Calculated properties

Crystal & Space group & Theory & Result & expt. \\
\hline
CuGeO3 & Pnma, orthorhombic & r2SCAN+U+rVV10 & ρ 5.85 g/cm3; energy above the convex hull of competing phases 131 meV/atom & CuGeO3 (Pmma): density 5.11 g/cm³ \\
CoGaGe & R-3m & r²SCAN & ρ 7.65 g/cm3; cohesive energy 3.88 eV/atom; DOS at E_F 0.607 per eV per atom & - \\
SrW5Si3 & P4/nmm & r²SCAN & ρ 11.87 g/cm3; energy above the convex hull of competing phases 161 meV/atom; cohesive energy 6.25 eV/atom; DOS at E_F 0.49 per eV per atom & - \\
MgGa2O2 & P21/m, monoclinic & r²SCAN & ρ 4.88 g/cm3; energy above the convex hull of competing phases 69 meV/atom; cohesive energy 4.45 eV/atom; DOS at E_F 0.06 per eV per atom & - \\
CaBi2SiO6 & P1, triclinic & r²SCAN & ρ 6.72 g/cm3; energy above the convex hull of competing phases 22 meV/atom; cohesive energy 5.10 eV/atom & - \\
Hf6Nb2Mn11 & P-6m2, hexagonal & GGA-PBEsol & ρ 11.50 g/cm3; energy above the convex hull of competing phases 14 meV/atom; DOS at E_F 1.13 per eV per atom & - \\
BiOsO4 & P-1, triclinic & r²SCAN & ρ 9.94 g/cm3; energy above the convex hull of competing phases 8 meV/atom; cohesive energy 4.86 eV/atom & - \\
Fe4Co3Al & P4/mbm & r²SCAN & ρ 7.73 g/cm3; energy above the convex hull of competing phases 34 meV/atom; cohesive energy 4.78 eV/atom; DOS at E_F 0.45 per eV per atom & - \\
LiAg2VO4 & Cmce, orthorhombic & r²SCAN & ρ 5.39 g/cm3; energy above the convex hull of competing phases 2 meV/atom; cohesive energy 4.61 eV/atom & - \\
Co2Sb2Se5 & P2/m, monoclinic & r2SCAN+rVV10 & ρ 6.50 g/cm3; energy above the convex hull of competing phases 44 meV/atom; cohesive energy 3.52 eV/atom; DOS at E_F 0.19 per eV per atom & - \\
Li2CoNi6Ga3 & I4/mmm, tetragonal & r²SCAN & ρ 7.78 g/cm3; energy above the convex hull of competing phases 24 meV/atom; cohesive energy 3.96 eV/atom; DOS at E_F 0.47 per eV per atom & - \\
CoRhSi & Pnma, orthorhombic & r²SCAN & ρ 8.74 g/cm3; energy above the convex hull of competing phases 30 meV/atom; cohesive energy 5.50 eV/atom; DOS at E_F 0.69 per eV per atom & - \\
Ho8Ir24B5 & R-3m, rhombohedral & r²SCAN & ρ 17.90 g/cm3; energy above the convex hull of competing phases -5 meV/atom; DOS at E_F 0.34 per eV per atom & - \\
BiTi2O5 & Pbam & r2SCAN+U+rVV10 & ρ 6.43 g/cm3; energy above the convex hull of competing phases 100 meV/atom & - \\
Be3Bi2P4 & P2, monoclinic & r2SCAN+rVV10 & ρ 5.15 g/cm3; energy above the convex hull of competing phases 102 meV/atom; cohesive energy 3.63 eV/atom; DOS at E_F 0.05 per eV per atom & - \\
Ti5Cu8Al3 & Pm-3m & r²SCAN & ρ 6.30 g/cm3; cohesive energy 4.34 eV/atom; DOS at E_F 0.459 per eV per atom & - \\
Cr2NbO6 & P42/mnm, tetragonal & r2SCAN+U & ρ 5.21 g/cm3; energy above the convex hull of competing phases 23 meV/atom; DOS at E_F 0.21 per eV per atom & - \\
ScCrTaO7 & C2/c, monoclinic & r2SCAN+rVV10 & ρ 5.01 g/cm3; energy above the convex hull of competing phases 41 meV/atom; cohesive energy 6.38 eV/atom & - \\
GaVO4 & I-4, tetragonal & r²SCAN & ρ 2.64 g/cm3; energy above the convex hull of competing phases 40 meV/atom; cohesive energy 5.41 eV/atom & - \\
Ir2MoO7 & P21/c & r2SCAN+rVV10 & ρ 8.91 g/cm3; energy above the convex hull of competing phases 37 meV/atom; cohesive energy 5.51 eV/atom; DOS at E_F 0.37 per eV per atom & - \\
TiPt & P21/m, monoclinic & r²SCAN & ρ 13.00 g/cm3; cohesive energy 6.19 eV/atom; DOS at E_F 0.624 per eV per atom & - \\
MoIrAl3 & Pnma & r²SCAN & ρ 8.48 g/cm3; energy above the convex hull of competing phases 56 meV/atom; cohesive energy 5.31 eV/atom; DOS at E_F 0.35 per eV per atom & - \\
Ru2O3 & R-3c, rhombohedral & r²SCAN & ρ 7.94 g/cm3; cohesive energy 5.15 eV/atom; DOS at E_F 0.416 per eV per atom & - \\
GaTi3N4 & P3m1, trigonal & r²SCAN & ρ 5.63 g/cm3; energy above the convex hull of competing phases 43 meV/atom; cohesive energy 6.08 eV/atom; DOS at E_F 0.32 per eV per atom & - \\
TiIr2O6 & C2/m, monoclinic & r²SCAN & ρ 9.31 g/cm3; energy above the convex hull of competing phases 179 meV/atom; cohesive energy 5.56 eV/atom; DOS at E_F 0.33 per eV per atom & - \\
SrTaCu2As3 & P1, triclinic & r²SCAN & ρ 6.54 g/cm3; energy above the convex hull of competing phases 74 meV/atom; cohesive energy 4.30 eV/atom & - \\
Ag2TaNbTe5 & P-1, triclinic & r2SCAN+rVV10 & ρ 8.13 g/cm3; energy above the convex hull of competing phases 19 meV/atom; cohesive energy 4.11 eV/atom; DOS at E_F 0.18 per eV per atom & - \\
Mn3Ni2Be20Al5 & I-4m2, tetragonal & r²SCAN & ρ 3.58 g/cm3; energy above the convex hull of competing phases -17 meV/atom; cohesive energy 4.01 eV/atom; DOS at E_F 0.28 per eV per atom & - \\
Sn3Sb2Te6 & R-3m & r2SCAN+rVV10 & ρ 6.40 g/cm3; energy above the convex hull of competing phases 2 meV/atom; cohesive energy 3.03 eV/atom & - \\
Rh3Sn & Pmmn, orthorhombic & r²SCAN & ρ 11.73 g/cm3; energy above the convex hull of competing phases 45 meV/atom; cohesive energy 5.14 eV/atom; DOS at E_F 0.98 per eV per atom & - \\
Gd5Ru2O12 & C2/m & r²SCAN & ρ 7.59 g/cm3; energy above the convex hull of competing phases -27 meV/atom; cohesive energy 6.44 eV/atom & - \\
PtOF2 & Cmc21, orthorhombic & r2SCAN+rVV10 & ρ 8.84 g/cm3; energy above the convex hull of competing phases 3 meV/atom; cohesive energy 3.85 eV/atom & - \\